Computed values

Q: What does r2SCAN on HSE06 geometries give for B on Ga's site in wurtzite GaN (space group P63mc) (charge +1, spin 1/2, about C3v symmetry, nucleus: Ga with 4 N at 1.95 Å, 4.35 Å from the atom with the most spin, mean of 6 alike)?
A: The C_Q(⁶⁹Ga) is 1.45 MHz and the atomic spin population (Voronoi partitioning) is 0.001 electrons.

Task: estimate the LAK on r2SCAN geometries result for an O atom (neighbours Ga at 2.02 Å (which has 5 O), In at 2.05 Å (4 O), In at 2.10 Å (5 O); 2.67 Å from the defect) at an O vacancy (charge +1; the missing O was bonded to 4 In; nearest metals In at 1.9 Å, In at 2.1 Å, In at 2.3 Å, In at 2.5 Å and Ga at 3.4 Å) in amorphous oxide of In and Ga in the atomic ratio 2:1 (remark: a learned potential made the glass; it may ionize in a larger cell; this form is never the stable one in HSE06).
Answer: spin-up minus spin-down s-electron count in the atomic PAW sphere 0.007 electrons and p-projected spin density integrated over the atomic PAW sphere 0.071 electrons